Calculations on Sr2TiGeO6 (space group #225) with r²SCAN (remark: doubtful) yield a conduction-band effective mass of 1.65 m_e.
Calculations on AuCrO2 (gold chromium oxide) (space group #63) with PBEsol yield a mass density of 10.08 g/cc, a mean NN distance of 2.003 Å, a lattice parameter a of 2.979 Å, a lattice constant b of 5.014 Å, a cell length c of 12.40 Å and a mean Au-site bond distance (CN = 2) of 2.089 Å.
Calculations on TiNb2TaC4 (titanium niobium tantalum carbide) (space group #25) with HSE06 yield an electronic DOS in a window of about ±0.2 eV centered on the Fermi energy of 0.280 states/eV per atom.
With PBEsol+SOC, we obtain for intermetallic ScPt2In (space group #123) (remark: doubtful) a ⟨vF⟩ of 5.424 10⁵ m/s.
Calculations on GeS2 (germanium disulphide) (space group #152) (+1.5% biaxial strain in the (0001) plane) with HSE06 yield a computed band-gap energy of 3.01 eV. In the lab, unstrained GeS2 (amorphous) shows an optical gap of 3.2 eV (298 K, approximate).
Calculations on Ta3MoC4 (space group Pmmm) with r2SCAN+SOC yield a mean atomic volume of 10.9 Å³/atom.
Calculations on RuPd3 (space group Pm-3m) with LDA yield an electronic DOS in a window of about ±0.2 eV centered on the Fermi energy of 1.486 states/eV per atom, a ⟨vF⟩ of 3.413 10⁵ m/s, a GH of 103.9 GPa, a modulus of elasticity (Hill average) of 275.0 GPa, a C11 of 346.8 GPa and a C12 of 216.1 GPa.
Calculations on intermetallic LaZrBi (space group #129) with GAM yield a mean atomic volume of 30.5 Å³/atom.